Crystal; Case; Theory; min. Mo-Mo bond distance [Å]; Length of the longest molybdenum–molybdenum bond [Å]; Mo–N bond length to the adsorbate [Å]
bare Mo(110); "surface Mo atom (bonded to 10 Mo, and to N of the adsorbate; 0.2 Å above the adsorbate-free surface's top heavy atom; one of 3 alike) beside intact adsorbed Hf(NEt2)4, coverage 0.65 per nm²"; r2SCAN+rVV10; 2.70; 3.18; 2.41